DFT results

When Cs3TaS4 in Pnma (T = 300 K) is calculated with r2SCAN+rVV10, the lattice thermal conductivity is 0.27 W/(m K), the isotopically pure lattice thermal conductivity is 0.27 W/(m K), the lattice thermal conductivity in 100 nm grains is 0.25 W/(m K), the lattice thermal diffusivity is 0.24 mm²/s, the isochoric heat capacity is 1.10 MJ/(m³ K) and the heat capacity weighted anharmonic linewidth percent of frequency is 7.6.